According to LDA, MgLaAgP2 in P3m1 has an elastic constant C13 of 53.84 GPa, an elastic constant C33 of 142.5 GPa, an elastic constant C44 of 42.12 GPa, a ν_VRH of 0.268, a longitudinal wave velocity of the polycrystalline aggregate of 5.286 km s⁻¹ and a polycrystalline transverse sound velocity of 2.974 km s⁻¹. According to PBEsol, rhombohedral Al4PAsSb2 in R3m has an elastic constant C13 of 34.60 GPa, an elastic constant C33 of 126.4 GPa, an elastic constant C44 of 29.33 GPa, a ν_VRH of 0.273, an empirically predicted hardness H_V of 5.121 GPa and a longitudinal wave velocity of the polycrystalline aggregate of 5.373 km s⁻¹. At the PBEsol level, ZnGa4As4S in R3m shows an elastic constant C13 of 34.11 GPa, an elastic constant C33 of 141.5 GPa, an elastic constant C44 of 35.98 GPa, a ν_VRH of 0.253, a longitudinal wave velocity of the polycrystalline aggregate of 4.958 km s⁻¹ and a polycrystalline transverse sound velocity of 2.851 km s⁻¹. According to PBEsol, rhombohedral Ti2Ni2GeSi in R3m has an elastic constant C13 of 96.00 GPa, an elastic constant C33 of 306.2 GPa, an elastic constant C44 of 91.01 GPa, a ν_VRH of 0.258, a longitudinal wave velocity of the polycrystalline aggregate of 6.955 km s⁻¹ and a polycrystalline transverse sound velocity of 3.974 km s⁻¹. At the PBEsol level, tetragonal SnPbTi2O6 in P4mm shows an elastic constant C13 of 62.70 GPa, an elastic constant C33 of 50.91 GPa, an elastic constant C44 of 15.84 GPa, a ν_VRH of 0.315, a longitudinal wave velocity of the polycrystalline aggregate of 4.198 km s⁻¹ and a polycrystalline transverse sound velocity of 2.182 km s⁻¹. According to HSE06, tetragonal Sr2MgLi in P4mm has an elastic constant C13 of 10.98 GPa, an elastic constant C33 of 23.20 GPa, an elastic constant C44 of 11.90 GPa, a ν_VRH of 0.222, a longitudinal wave velocity of the polycrystalline aggregate of 3.587 km s⁻¹ and a polycrystalline transverse sound velocity of 2.144 km s⁻¹. According to HSE06, rhombohedral BaPdAgGa in R3m has an elastic constant C13 of 26.55 GPa, an elastic constant C33 of 67.23 GPa, an elastic constant C44 of 12.07 GPa, a ν_VRH of 0.337, a longitudinal wave velocity of the polycrystalline aggregate of 3.238 km s⁻¹ and a polycrystalline transverse sound velocity of 1.606 km s⁻¹. At the rVV10 level, rhombohedral K2HfI6 in R-3 shows an elastic constant C13 of 10.81 GPa, an elastic constant C33 of 23.51 GPa, an elastic constant C44 of 2.49 GPa and a ν_VRH of 0.421. At the PBEsol level, LiHf2N3 in P-3m1 shows an elastic constant C13 of 40.87 GPa, an elastic constant C33 of 203.7 GPa, an elastic constant C44 of 51.55 GPa, a ν_VRH of 0.241, a longitudinal wave velocity of the polycrystalline aggregate of 5.249 km s⁻¹ and a polycrystalline transverse sound velocity of 3.067 km s⁻¹. According to PBEsol, hexagonal Co6ZnGaSn4 in P6/mmm has an elastic constant C13 of 79.09 GPa, an elastic constant C33 of 287.5 GPa, an elastic constant C44 of 74.25 GPa, a maximum local spin moment of 0.751 μ_B, a ν_VRH of 0.338 and a longitudinal wave velocity of the polycrystalline aggregate of 4.987 km s⁻¹. According to PBEsol, tetragonal Mo2WAl in P4/mmm has an elastic constant C13 of 200.3 GPa, an elastic constant C33 of 324.6 GPa, an elastic constant C44 of 91.75 GPa, a ν_VRH of 0.344, a longitudinal wave velocity of the polycrystalline aggregate of 5.607 km s⁻¹ and a polycrystalline transverse sound velocity of 2.738 km s⁻¹. At the PBEsol level, tetragonal Be2STe in I-42d shows an elastic constant C13 of 51.80 GPa, an elastic constant C33 of 125.2 GPa, an elastic constant C44 of 65.57 GPa, a ν_VRH of 0.222, a longitudinal wave velocity of the polycrystalline aggregate of 5.902 km s⁻¹ and a polycrystalline transverse sound velocity of 3.530 km s⁻¹. At the HSE06 level, tetragonal Cu3Ir in I4/mmm shows an elastic constant C13 of 166.6 GPa, an elastic constant C33 of 219.2 GPa, an elastic constant C44 of 93.97 GPa, a ν_VRH of 0.362, a longitudinal wave velocity of the polycrystalline aggregate of 4.516 km s⁻¹ and a polycrystalline transverse sound velocity of 2.098 km s⁻¹. According to PBEsol, trigonal InGa2Al3P6 in P3m1 has an elastic constant C13 of 41.40 GPa, an elastic constant C33 of 171.7 GPa, an elastic constant C44 of 34.85 GPa, a ν_VRH of 0.275, an empirically predicted hardness H_V of 6.546 GPa and a longitudinal wave velocity of the polycrystalline aggregate of 6.397 km s⁻¹. According to PBEsol, tetragonal WRuNi2 in I4/mmm has an elastic constant C13 of 218.4 GPa, an elastic constant C33 of 397.6 GPa, an elastic constant C44 of 172.4 GPa, a ħω_p (directional average) of 4.184 eV, a bare in-plane plasma frequency ω_p,ab of 4.207 eV and a c-axis unscreened plasma energy of 4.136 eV. At the PBEsol level, hexagonal MoNi2 in P6/mmm shows an elastic constant C13 of 131.8 GPa, an elastic constant C33 of 524.2 GPa, an elastic constant C44 of 70.15 GPa, a ν_VRH of 0.322, a longitudinal wave velocity of the polycrystalline aggregate of 6.346 km s⁻¹ and a polycrystalline transverse sound velocity of 3.251 km s⁻¹.